Computed values

When the recoil ejection of H3O from the surface of originally bare monoclinic HfO$_{2}$($\bar{1}$11) to which HBr has been added at 10.7 per nm² (kick to the intact H$_{3}$O along the outward normal, no covalent anchoring, O sitting 1.57 Å lower than the highest atom, cell area 1.31 nm², 0 K) is calculated with r²SCAN (remark: not checked against measurements; it's an ion on the surface but leaves neutral, so this includes moving an electron), the frozen-geometry removal energy E$_{rem}$ of neutral H$_{3}$O is 5.48 eV.
We ran LAK ΔSCF on r²SCAN geometries on an O atom (neighbours Zn at 1.90 Å (which has 4 O), Zn at 1.91 Å (4 O), Zn at 1.92 Å (4 O); 2.16 Å from the defect) at an O vacancy (charge 0; the missing O was bonded to 2 In and 2 Zn; nearest metals Zn at 2.1 Å, Zn at 2.2 Å, In at 2.3 Å, In at 2.6 Å and Zn at 3.3 Å) in amorphous In-Zn mixed oxide with a molar In-to-Zn ratio of 1:2 (remark: not checked against measurements; a learned potential made the glass) and found that its O 1s core-level shift (CLS) from the mean O binding energy in the pristine film is -0.54 eV.
We ran r²SCAN+rVV10 on the band of the O-C stretch of CH3 bonded to O (mixed with the Si-O stretch of O bonded to Hf and Si; the 3rd highest in wavenumber of 3 such; 2 modes per cell) at the reacting site before the step O-H* + O-Hf(OMe)3* → (O)2Hf(OMe)2* + MeOH (earlier: Hf(OMe)4 monomer binds at O-H and loses OMe as MeOH) on amorphous SiO$_{2}$ with a surface OH density of 4.1 nm⁻² (in-plane cell area of 1.5 nm²) (remark: such values missed their lab check in r2SCAN+rVV10; one small patch, and a learned potential made the glass) and found that its intensity-weighted ⟨ν̃_harm⟩ is 1037 cm^-1 and its harmonic vibrational frequency upon H-to-D isotopic substitution is 1029 cm^-1.
We ran r²SCAN+rVV10 on polar orthorhombic (Pca21) Hf0.5Zr0.5O2 with Ca on 6.25% of the cation sites and compensating vacancies on 3.12% of the O sites ((111) film at 0% biaxial strain, one quasi-random Hf15Zr15Ca2O62 cell, uniform polarization reversal through the tetragonal structure) (remark: the tetragonal structure is distorted) and found that its average anion displacement during polarization switching, measured against the cations is 0.483 angstrom and its effective anion charge averaged over the switching path is -1.97 e.
When polar orthorhombic (Pca21) Hf0.5Zr0.5O2 with Y on 12.5% of the cation sites and compensating vacancies on 3.12% of the O sites ((111) film at +2% biaxial strain, one quasi-random Hf14Zr14Y4O62 cell, uniform polarization reversal with oxygen crossing the cation planes, through Pbcm) is calculated with HSE06 on r²SCAN+rVV10 geometries (remark: not checked against measurements; the polar phase is strongly distorted), the switching barrier E$_{b}$ is 207.6 meV per formula unit.
We ran r²SCAN+rVV10//rev-vdW-DF2 on NH adsorbed on the Rh (100) facet (remark: the same calculation in rev-vdW-DF2 missed its lab check) and found that its E$_{form}$ using NH$_{3}$ gas and H$_{2}$ gas as references is -0.54 eV.
When the reaction H(g) + SiH3* → SiH2* + H2(g) (abstraction by a radical) at a surface C atom on otherwise H-terminated diamond (111) surface (H bonded to a neighbouring C, A = 0.88 nm² per cell) is calculated with ωB97M-V//r²SCAN+rVV10 with a CCSD(T) cluster correction (remark: r2SCAN+rVV10 missed its lab check on barriers), the forward reaction barrier from the adsorbed state is -0.05 eV, the transition-state energy relative to the separated reactants is 0.02 eV, the energy barrier of the reverse surface reaction, from adsorbed products is 0.75 eV and the overall kinetic barrier for reaction and desorption (largest cumulative climb between any state and a later one) is 0.07 eV.
We ran HISS on N on O's site with added H near the interface of amorphous Al2O3 on β-Ga2O3(-201) (1.1 Å from interface 1 on the β-Ga$_{2}$O$_{3}$ side) (remark: one site in one model; a metastable level in HSE06; the passivant doesn't stay bonded at the defect; includes a wider rearrangement of the stack; its depth differs with its charge; the same calculation in HSE06 missed its lab check) and found that its ε(+2/+1) − E$_{VBM}$(β-Ga$_{2}$O$_{3}$) is 2.83 eV.
When the homogeneous gas-phase protolytic reaction between PtF$_{6}$ and N$_{2}$H$_{4}$ producing Pt(NH$_{2}$NH)F$_{5}$ and HF is calculated with ωB97X-D3(BJ), the length of the first reactant's platinum–fluorine bond undergoing reaction is 1.82 angstrom, the Mayer bond order of the first reactant's reacting platinum–fluorine bond is 0.93, the Pt Hirshfeld charge (first reactant) is 1.05 e, the d(H–N) of the reacting bond in the second reactant is 1.02 angstrom and the H–N Mayer bond order in the second reactant (reacting bond) is 0.99.
We ran LAK on r²SCAN geometries on substitutionally H-doped MgZnO$_{2}$ (Pmc21, 3.12% of O sites, 1.3×10²¹ cm⁻³) (ordered alloy, periodic array of neutral dopants, site beside 2 Mg and 2 Zn, at the undoped r2SCAN lattice, site symmetry m, no spin-orbit coupling) (remark: not checked against measurements; another form is close in energy, and other methods may prefer it) and found that its folding-corrected band slope dE/dk at the Fermi surface relative to the undoped band's is 0.79, its Bloch spectral weight of the unfolded band at the Fermi level E$_{F}$ is 77 %, its projection of the band onto H atoms at the Fermi surface is 0.9 % and its contribution of the replaced host atom to the band at the Fermi surface before doping is 2.0 %.
We ran RPBE//rev-vdW-DF2 on the reaction CO* → C* + O* on Ru/Si-terminated CsCl-type RuSi(110) precovered with 6.2 CO per nm² (in-plane cell area 0.97 nm²) (remark: the surface itself rearranges) and found that its reaction barrier measured from the adsorbed reactant is 2.56 eV, its reverse barrier referenced to the products adsorbed separately is 1.78 eV, its E$_{TS}$ relative to the gas-phase reactant is 1.81 eV and its ΔE$_{a}$,app (covered − clean), with gas-phase reference states is -0.13 eV.
When a Ca atom occupying an Al lattice site (Ca$_\text{Al}$) in α-alumina (charge +2, spin 3/2, about C3 symmetry, nucleus: Al with 6 O at 1.80 to 2.13 Å, 2.13 Å from the atom with the most spin, mean of 3 alike) is calculated with PBEsol on HSE06 geometries (remark: the ground state is unsure), the quadrupole coupling constant C$_{Q}$(²⁷Al) is -6.55 MHz and the local spin population from Voronoi analysis is -0.002 electrons.